{"compound": "Zr8Ir5RhNi2", "space_group": "Cm", "method": "PET-OMat-S (machine-learned potential)", "mean atomic volume [Å³/atom]": 18.2}
{"compound": "orthorhombic B3AlNP3", "space_group": "Amm2", "method": "GFN1-xTB (tight binding)", "mean atomic volume [Å³/atom]": 12.2}